First-principles data

Calculations on Al5AsGaP5 in No. 25 (shear strain of +6.75% between the [001] and [010] directions) with DFT-r2SCAN yield a hole mass (harmonic mean over directions) of 0.339 m_e, an energy relative to the unstrained cell of 19.52 meV/atom and a shear stress of 4.438 GPa. With PBEsol+D3, we obtain for C3H5AuFN in No. 11 a hole mass (harmonic mean over directions) of 2.190 m_e. With DFT-PBEsol, we obtain for Mg2ZrTiO6 in P4/mmm (remark: doubtful) a hole mass (harmonic mean over directions) of 1.644 m_e. Calculations on FLuS in No. 166 (shear strain of +3.38% between the [0001] and [11-20] directions) with DFT-PBEsol yield a hole mass (harmonic mean over directions) of 0.500 m_e, an energy relative to the unstrained cell of 1.857 meV/atom and a shear stress of 0.987 GPa. Calculations on BeCdHgS3 in No. 44 with DFT (LDA) yield a hole mass (harmonic mean over directions) of 0.258 m_e. Calculations on LiLuNiSi in No. 216 with DFT-r2SCAN yield a hole mass (harmonic mean over directions) of 0.318 m_e. With DFT-PBEsol, we obtain for Al3Ga2N5 in No. 12 (remark: doubtful) a hole mass (harmonic mean over directions) of 0.693 m_e. With MS2, we obtain for Br6GaSb in No. 148 a hole mass (harmonic mean over directions) of 1.180 m_e.